Simulation summary

FeMn5 [Amm2] was studied in MACE-MPA-0 (machine-learned potential), where its Voigt–Reuss–Hill shear modulus equals 81.22 GPa, its E_Hill equals 218.2 GPa, its ν_VRH equals 0.343, its longitudinal wave speed c_L in a polycrystal equals 6.332 km s⁻¹, its transverse elastic wave velocity in the polycrystal equals 3.095 km s⁻¹ and its θ_D from elastic constants equals 468.4 K.
Within HSE06+D3(BJ), C8H6BrN3O2 [P-1] (+2.4% biaxial strain in the (001) plane) is found to have a computed band gap E_g of 3.79 eV.
BiTlKH [P3m1] was studied in DFT (PBEsol), where its compression modulus equals 18 GPa.
Within SevenNet-l3i5 (machine-learned potential), NaBaVF6 [P312] is found to have an atomic volume of 17.3 A^3/atom.
Within r²SCAN-L, Mg2NiCd [Fm-3m] is found to have an atomic volume of 16.9 A^3/atom.
C6H4S4 [P-1] (pressurized to 3 GPa) was studied in PBEsol+D3, where its m_h* (harmonic average over directions) equals 1.919 m_e.
Within optB86b-vdW, AlCo7 [Fm-3m] is found to have an atomic volume of 10.8 A^3/atom.
Within r²SCAN+D3(BJ)-ATM, C4H8N2O2Se [P-1] (biaxial ε_∥ = -0.5%, (010) plane) is found to have a computed smallest valence-to-conduction band gap at the same k-point of 2.711 eV.